Computed values

According to r2SCAN, FrLi3S2 [P-3m1] (ε_biax = +2% in the (10-10) plane, all other strains zero) has an average distance from each atom to its closest neighbor of 2.519 Å, a smallest first-neighbour distance of sulfur of 2.235 Å and a distance from sulfur to the furthest atom in its first coordination sphere of 2.235 Å. At the PBEsol level, Pt3GeSi2 [C222] (in the unit cell of Pt3PdSi2) shows an average distance from each atom to its closest neighbor of 2.449 Å and an average distance from the Ge site to its 4 nearest neighbors of 2.491 Å. According to PBEsol, Y3Ag4InSe8 [C2/m] (on the lattice of Y3Ag4InS8) has an average distance from each atom to its closest neighbor of 2.404 Å and a mean first-shell distance ⟨R⟩ for the Se site of 2.312 Å. According to r2SCAN, RbAgBr2 [R-3m] (in the unit cell of RbKBr2) has an average distance from each atom to its closest neighbor of 3.280 Å and an average distance from the Ag site to its 6 nearest neighbors of 3.158 Å. According to r2SCAN, Nb2Ti3Ir [R-3m] (in the unit cell of Zr2Ti3Ir) has an average distance from each atom to its closest neighbor of 2.709 Å and an average distance from the Nb site to its 16 nearest neighbors of 3.196 Å. At the r2SCAN level, SrCuO2 [Cmcm] (shear strain of +2.4% between the [010] and [001] directions) shows an average distance from each atom to its closest neighbor of 2.035 Å, a smallest first-neighbour distance of strontium of 2.483 Å and a distance from strontium to the furthest atom in its first coordination sphere of 2.679 Å. According to PBEsol, α-Ti [P6_3/mmc] (ε = +2% along [0001], all other strain components zero) has an average distance from each atom to its closest neighbor of 2.877 Å, a smallest first-neighbour distance of titanium of 2.877 Å and a distance from titanium to the furthest atom in its first coordination sphere of 2.902 Å. According to r2SCAN, BaPtO3 [Cmcm] (in the unit cell of SrPtO3) has an average distance from each atom to its closest neighbor of 2.124 Å and an average distance from the Ba site to its 8 nearest neighbors of 2.598 Å. According to r2SCAN, GaAl4P5 [I-4m2] (in the unit cell of GaAl4As5) has an average distance from each atom to its closest neighbor of 2.456 Å and an average distance from the P site to its 4 nearest neighbors of 2.457 Å. At the r2SCAN level, CsRbLi2I4 [Imm2] (ε_biax = +2% in the (100) plane, all other strains zero) shows an average distance from each atom to its closest neighbor of 3.055 Å, a smallest first-neighbour distance of cesium of 3.859 Å and a distance from cesium to the furthest atom in its first coordination sphere of 4.878 Å. According to r2SCAN+rVV10, Ag2WS4 [I-42m] (ε = +3% along [100], all other strain components zero) has an average distance from each atom to its closest neighbor of 2.324 Å, a smallest first-neighbour distance of sulfur of 2.237 Å and a distance from sulfur to the furthest atom in its first coordination sphere of 2.556 Å. According to HSE06, Sr2CrNbO6 [C2/m] (ε = +3% along [010], all other strain components zero) (remark: not the ground state) has an average distance from each atom to its closest neighbor of 2.108 Å, a smallest first-neighbour distance of strontium of 2.623 Å and a distance from strontium to the furthest atom in its first coordination sphere of 2.952 Å.